Formula; Space group; Theory; Density of states within about 0.2 eV of the Fermi energy [states/eV per atom]
WTa2VC3; R3m; PBEsol; 0.427